Simulation summary

crystal; space group; system; theory; remark; result
beta-gallium(III) oxide; -; hydrogen–vacancy defect pair (H_i–Va_Ga), 4-coordinate Ga site, mean Ga–O bond length 1.84 Å, spin-only moments 2 μB (charge +2) and 1 μB (charge +1); DD-r2SCAN; "the same atoms are lower as another defect; such values missed their lab check"; "vertical PL energy, conduction band electron captured by the defect at q = +2 1.00 eV; E_abs for electron photoemission to the conduction band from q = +1 (vertical) 5.34 eV"
elementary step CH3CH2OH* → CH3CHOH* + H* on N(CH3)2-covered Mo(110) with 4.5 preadsorbed N(CH3)2 per nm²; -; lateral cell area: 1.12 nm²; optB88-vdW//rev-vdW-DF2; "the same calculation in rev-vdW-DF2 missed its lab check on clean surfaces' barriers; the layer rearranges into a higher form than its reference, and a lower one may exist; it binds differently on the clean surface"; coverage-induced shift of the transition-state energy from its clean-surface value, both relative to the gas phase 0.64 eV
wurtzite GaN; P63mc; Ca on Ga's site next to S on N's site, charge +1, spin 1/2, about Cs symmetry, nucleus: S with 3 Ga at 2.23 to 2.24 Å and 1 Ca at 2.53 Å, part of the defect, 3.55 Å from the atom with the most spin; DD-PBE0 on HSE06 geometries; -; "³³S quadrupolar coupling constant CQ 11.0 MHz; net spin within the atom's Voronoi cell 0.004 electrons"
Rh(111)/Si-terminated 3C-SiC(111) coincidence interface containing Sn; -; interfacial solute density of one atom per 0.75 nm², 4:3 surface cells in coincidence at 30°, SiC side strained by 0.7% and 0.7%; r2SCAN; "not checked against measurements; an idealized interface, with no sites tried inside the SiC; the conductor would break within itself first"; ΔE_seg (free surface) for a solute moving from a bulk Rh substitutional site onto the Rh fracture surface, negative if bound -1.39 eV